| Crystal | System | Method | Remark | Large-signal permittivity along c over ±1 MV/cm | P_ind (1 MV/cm, c axis, softer polarity) [μC/cm²] | Capacitive energy density at a c-axis field of 1 MV/cm (dielectrically softer polarity) [J/cm³] |
|---|---|---|---|---|---|---|
| La-substituted rutile TiO2 (16-f.u. supercell, 2 La_Ti, 1 oxygen vacancy) | lowest arrangement found, stress-free, space group P1, the ideal rutile cell's axes a ≤ b, single domain at 0 K and fixed strain | r2SCAN+rVV10 with PBEsol's Born charges and ε∞ | this method missed its lab check; the rutile cell is partly reconstructed; the rutile cell can't hold a distortion that may lower it; another form of the cell is lower in this method; the field probably drives it into or near another form; the cell is polar, so this may be a frozen ferroelectric's response; undoped rutile TiO2 comes out much too soft | 125 | 15.62 | 9.30 |